First-principles data

Task: estimate the r²SCAN and r²SCAN+rVV10 result for BaSrTeSe (space group R3m, no. 160).
Answer: clamped-ion dielectric permittivity ε(∞) 5.15, lattice contribution to the static dielectric constant 5.90, real part of the refractive index 2.27, refractive index anisotropy (Δn) 0.001, below-bandgap Fresnel reflectance 0.151 and electronic part of the polarisability (α_el) 20.2 Å³ per formula unit

Measurements on NiF2 (P42/mnm) find a refractive index of 1.56.
Task: estimate the r²SCAN+U and HSE06 result for rutile nickel fluoride.
Answer: clamped-ion dielectric permittivity ε(∞) 2.45, lattice contribution to the static dielectric constant 2.44, real part of the refractive index 1.57, refractive index anisotropy (Δn) 0.033, below-bandgap Fresnel reflectance 0.049 and electronic part of the polarisability (α_el) 2.60 Å³ per formula unit